Calculated properties

compound & symmetry & system & theory & remark & ⁷³Ge A-tensor principal component with the smallest absolute value [MHz] & ⁷³Ge principal hyperfine coupling constant of intermediate magnitude [MHz] & principal ⁷³Ge HFCC of greatest magnitude [MHz] \\
\hline
zinc-blende SiGe & - & vacancy–hydrogen defect pair (V$_\text{Si}$–H$_\text{i}$), an ordered alloy, charge -1, spin 1, about C3v symmetry, nucleus: Ge with 4 Si at 2.40 Å, 4.06 Å from the atom with the most spin, mean of 3 alike & HSE06 hybrid DFT & the isotropic part lacks core polarization & -2.98 & -3.08 & -5.26 \\
α-quartz germanium(IV) oxide & P3$_{1}$21 & boron incorporated on the germanium sublattice (B$_\text{Ge}$), charge 0, spin 1/2, about C1 symmetry, nucleus: Ge with 4 O at 1.73 to 1.78 Å, 1.78 Å from the atom with the most spin & HSE06 hybrid DFT & the isotropic part lacks core polarization & 23.2 & 23.7 & 24.8 \\
diamond-cubic germanium & - & divacancy (V2) (V$_\text{Ge}$–V$_\text{Ge}$), at the measured lattice, charge -2, spin 1, about C2h symmetry, nucleus: Ge with 4 Ge at 2.45 to 2.49 Å, 2.49 Å from the atom with the most spin, mean of 4 alike & HSE06 hybrid DFT & the ground state is unsure; probably depends on the cell's size; the isotropic part lacks core polarization & -3.50 & -3.89 & -5.74 \\